Computed values

| crystal | method | remark | result |
|---|---|---|---|
| LaPt2 on AlN(0001) | r2SCAN with HSE06 band edges | this method failed its lab check | electron barrier 2.52 eV; hole barrier 3.09 eV |
| Im-3 IrP₃(100) covered by Pm-3m ScAl₃(100) | r2SCAN+rVV10 with HSE06 band edges | this method failed a lab check: a barrier's change between two metals on one substrate | electron barrier 0.73 eV; hole barrier -0.04 eV |
| V2C on AlGaAs2(001) | r2SCAN with HSE06 band edges | this method failed its lab check | electron barrier 0.81 eV; hole barrier 0.93 eV |
| Au(001) in contact with bixbyite-structured Y₂O₃(110) | r2SCAN+rVV10 with HSE06 band edges | - | electron barrier 3.31 eV |